Calculated properties

Formula  System  Theory  Remark  Result
MoBr4(g) + 2 Si2H6(g) → MoSi2(s) + 2 SiBr2(g) + 6 H2(g)  -  ωB97M-V with measured sublimation enthalpies and rev-vdW-DF2's formation energy of the solid  this method missed its lab check  ΔH_r at 298 K -2.60 eV
isolated neutral Ni–Ru atom pair  lowest-energy state found, zero impact parameter, as a function of c.m. collision energy  scalar-relativistic r2SCAN  not checked against measurements  minimum approach distance at an energy of 1000 eV 0.603 angstrom; minimum approach distance at an energy of 3000 eV 0.4294 angstrom